{"formula": "Bi2Sb2SeTe5", "sg": "No. 12", "xc": "r²SCAN+D3(BJ)", "average distance from Sb to its 6 nearest neighbors [Å]": 3.047, "average distance from Bi to its 6 nearest neighbors [Å]": 3.105}